rev-vdW-DF2 gives solid Cu(C5H2F7N2)2 (C5H2F7N2 has SMILES N=C(C(F)=C([NH-])C(F)(F)F)C(F)(F)F) (molecular solid crystallizing in P21/c, primitive cell containing 4 formula units) (remark: this method missed its lab check on differences between like compounds; melting and decomposition are ignored; this method overstates metal-organics' vapor pressures, on average over tenfold; this functional's sublimation energies depend on the pseudopotentials) a log10 of the vapor pressure in Pa (25 °C) of -2.3, a log10 of the vapor pressure in Pa (50 °C) of -0.7, a log10 of the vapor pressure in Pa (100 °C) of 1.7, a log10 of the vapor pressure in Pa (150 °C) of 3.5 and a sublimation temperature at a vapor pressure of 1 Torr of 384 K. PBE0-D4//rev-vdW-DF2 predicts that solid BiF5 (chain structure, space group I4/m, 1 formula unit per primitive cell) (remark: the same calculation in rev-vdW-DF2 missed its lab check on differences between like compounds; melting and decomposition are ignored; the crystal's bond lengths may be wrong, to judge by measurements) has a log10 of the vapor pressure in Pa (0 °C) of -4.6, a log10 of the vapor pressure in Pa (25 °C) of -2.9, a log10 of the vapor pressure in Pa (50 °C) of -1.5, a log10 of the vapor pressure in Pa (100 °C) of 0.8 and a sublimation temperature at a vapor pressure of 1 Torr of 412 K. r2SCAN-D4//rev-vdW-DF2 gives solid Mo(C5H5)(allyl)(CO)2 (molecular crystal, space group P21/c, 8 formula units per primitive cell, hypothetical packing copied from the Cr analogue, an ordered model of a disordered crystal) (remark: the same calculation in rev-vdW-DF2 missed its lab check on differences between like compounds; melting and decomposition are ignored; this method overstates metal-organics' vapor pressures, on average over tenfold) a log10 of the vapor pressure in Pa (25 °C) of 1.1, a log10 of the vapor pressure in Pa (75 °C) of 3.2, a log10 of the vapor pressure in Pa (125 °C) of 4.7 and a sublimation temperature at a vapor pressure of 1 Torr of 321 K. rev-vdW-DF2 predicts that solid Mn(C7H11)(CO)3 (C7H11 has SMILES C=C(C)[CH-]C(=C)C) (molecular solid crystallizing in P21/m, primitive cell containing 2 formula units) (remark: this method missed its lab check on differences between like compounds; melting and decomposition are ignored; this method overstates metal-organics' vapor pressures, on average over tenfold; this functional's sublimation energies depend on the pseudopotentials) has a log10 of the vapor pressure in Pa (0 °C) of -0.7, a log10 of the vapor pressure in Pa (25 °C) of 0.6, a log10 of the vapor pressure in Pa (50 °C) of 1.8, a log10 of the vapor pressure in Pa (100 °C) of 3.6 and a sublimation temperature at a vapor pressure of 1 Torr of 331 K. r2SCAN-D4//rev-vdW-DF2 predicts that solid CB4F6O (SMILES [O+]#C[B-](B(F)F)(B(F)F)B(F)F) (molecular solid crystallizing in P21/c, primitive cell containing 8 formula units) (remark: the same calculation in rev-vdW-DF2 missed its lab check on differences between like compounds; melting and decomposition are ignored) has a log10 of the vapor pressure in Pa (-75 °C) of -3.4, a log10 of the vapor pressure in Pa (-25 °C) of 0.6, a log10 of the vapor pressure in Pa (25 °C) of 3.2 and a sublimation temperature at a vapor pressure of 1 Torr of 275 K. PBE0-D4//rev-vdW-DF2 predicts that solid Fe(C6H6O)(CO)3 (C6H6O has SMILES C=c1ccoc1=C) (molecular crystal, space group P2/c, 4 formula units per primitive cell) (remark: the same calculation in rev-vdW-DF2 missed its lab check on differences between like compounds; melting and decomposition are ignored; this method overstates metal-organics' vapor pressures, on average over tenfold) has a log10 of the vapor pressure in Pa (-25 °C) of 1.2, a log10 of the vapor pressure in Pa (25 °C) of 3.6, a log10 of the vapor pressure in Pa (75 °C) of 5.4 and a sublimation temperature at a vapor pressure of 1 Torr of 265 K. PBE0-D4//rev-vdW-DF2 gives solid Cr(C9H10S)(CO)3 (C9H10S has SMILES CC1SCc2ccccc21) (crystalline molecular solid of P21 symmetry, 2 formula units per primitive unit cell) (remark: the same calculation in rev-vdW-DF2 missed its lab check on differences between like compounds; melting and decomposition are ignored; this method overstates metal-organics' vapor pressures, on average over tenfold) a log10 of the vapor pressure in Pa (25 °C) of -2.3, a log10 of the vapor pressure in Pa (100 °C) of 1.5, a log10 of the vapor pressure in Pa (150 °C) of 3.2, a log10 of the vapor pressure in Pa (200 °C) of 4.6 and a sublimation temperature at a vapor pressure of 1 Torr of 390 K. PBE0-D4//rev-vdW-DF2 predicts that solid Os(C9H12)(C6H10)(CO) (C9H12 has SMILES C1=CC2CC=CC(C1)C2, C6H10 has SMILES C=C(C)C(=C)C) (hypothetical molecular crystal, P-1, primitive cell containing 2 f.u., structure prototype: the Ru analog) (remark: the same calculation in rev-vdW-DF2 missed its lab check on differences between like compounds; melting and decomposition are ignored; this method overstates metal-organics' vapor pressures, on average over tenfold) has a log10 of the vapor pressure in Pa (25 °C) of 0.1, a log10 of the vapor pressure in Pa (75 °C) of 2.4, a log10 of the vapor pressure in Pa (125 °C) of 4.1, a log10 of the vapor pressure in Pa (175 °C) of 5.4 and a sublimation temperature at a vapor pressure of 1 Torr of 341 K. r2SCAN+rVV10//rev-vdW-DF2 predicts that solid Cu2(C14H25N2O)2 (C14H25N2O has SMILES COC(=NC1CCCCC1)[N-]C1CCCCC1) (molecular crystal, space group P21/c, 2 formula units per primitive cell) (remark: the same calculation in rev-vdW-DF2 missed its lab check on differences between like compounds; melting and decomposition are ignored; a very soft mode may overstate the entropy and pressure) has a log10 of the vapor pressure in Pa (225 °C) of -0.7 and a log10 of the vapor pressure in Pa (275 °C) of 1.3. rev-vdW-DF2 predicts that solid W(C5H8N2)(CO)5 (C5H8N2 has SMILES Cn1[c-][n+](C)cc1) (molecular crystal, space group Cc, 4 formula units per primitive cell, hypothetical packing copied from the Cr analogue) (remark: this method missed its lab check on differences between like compounds; melting and decomposition are ignored; this method overstates metal-organics' vapor pressures, on average over tenfold; this functional's sublimation energies depend on the pseudopotentials) has a log10 of the vapor pressure in Pa (25 °C) of -1.2, a log10 of the vapor pressure in Pa (50 °C) of 0.3, a log10 of the vapor pressure in Pa (100 °C) of 2.6, a log10 of the vapor pressure in Pa (150 °C) of 4.4 and a sublimation temperature at a vapor pressure of 1 Torr of 362 K. r2SCAN+rVV10//rev-vdW-DF2 gives solid Ru(C5Me5)(CO)2Cl (disordered molecular crystal modeled as ordered, space group P-1, 2 formula units in the primitive cell) (remark: the same calculation in rev-vdW-DF2 missed its lab check on differences between like compounds; melting and decomposition are ignored) a log10 of the vapor pressure in Pa (25 °C) of -4.1, a log10 of the vapor pressure in Pa (75 °C) of -1.2, a log10 of the vapor pressure in Pa (125 °C) of 1.0, a log10 of the vapor pressure in Pa (175 °C) of 2.7 and a sublimation temperature at a vapor pressure of 1 Torr of 429 K. PBE0-D4//rev-vdW-DF2 predicts that solid Mn(C5H5)(C3F4)(CO)2 (C3F4 has SMILES FC(F)=C=C(F)F) (molecular solid crystallizing in P-1, primitive cell containing 2 formula units) (remark: the same calculation in rev-vdW-DF2 missed its lab check on differences between like compounds; melting and decomposition are ignored; this method overstates metal-organics' vapor pressures, on average over tenfold) has a log10 of the vapor pressure in Pa (0 °C) of 1.9, a log10 of the vapor pressure in Pa (25 °C) of 3.1, a log10 of the vapor pressure in Pa (50 °C) of 4.1, a log10 of the vapor pressure in Pa (100 °C) of 5.8 and a sublimation temperature at a vapor pressure of 1 Torr of 278 K. r2SCAN-D4//rev-vdW-DF2 predicts that solid Ti2(dmae)4(C2H4O2)2 (C2H4O2 has SMILES [O-]CC[O-]) (molecular crystal, space group P-1, Z = 1 in the primitive cell) (remark: the same calculation in rev-vdW-DF2 missed its lab check on differences between like compounds; melting and decomposition are ignored; this method overstates metal-organics' vapor pressures, on average over tenfold) has a log10 of the vapor pressure in Pa (25 °C) of -5.9, a log10 of the vapor pressure in Pa (175 °C) of 1.5, a log10 of the vapor pressure in Pa (225 °C) of 3.0, a log10 of the vapor pressure in Pa (275 °C) of 4.2 and a sublimation temperature at a vapor pressure of 1 Torr of 468 K. r2SCAN+rVV10//rev-vdW-DF2 predicts that solid Mg4(OiPr)4(Me)4 (molecular solid crystallizing in P2/c, primitive cell containing 2 formula units) (remark: the same calculation in rev-vdW-DF2 missed its lab check on differences between like compounds; melting and decomposition are ignored) has a log10 of the vapor pressure in Pa (25 °C) of -6.5, a log10 of the vapor pressure in Pa (125 °C) of -0.3, a log10 of the vapor pressure in Pa (175 °C) of 1.7, a log10 of the vapor pressure in Pa (225 °C) of 3.4 and a sublimation temperature at a vapor pressure of 1 Torr of 459 K. rev-vdW-DF2 gives solid Al2(C4H11OSi)2(CH2SiMe3)4 (C4H11OSi has SMILES C[Si](C)(C)C[O-], CH2SiMe3 has SMILES C[Si](C)(C)[CH2-]) (hypothetical molecular crystal, P-1, primitive cell containing 2 f.u., structure prototype: the Ga analog) (remark: this method missed its lab check on differences between like compounds; melting and decomposition are ignored; this method overstates metal-organics' vapor pressures, on average over tenfold; this functional's sublimation energies depend on the pseudopotentials) a log10 of the vapor pressure in Pa (25 °C) of -8.7, a log10 of the vapor pressure in Pa (150 °C) of -0.1, a log10 of the vapor pressure in Pa (200 °C) of 2.0, a log10 of the vapor pressure in Pa (250 °C) of 3.7 and a sublimation temperature at a vapor pressure of 1 Torr of 476 K.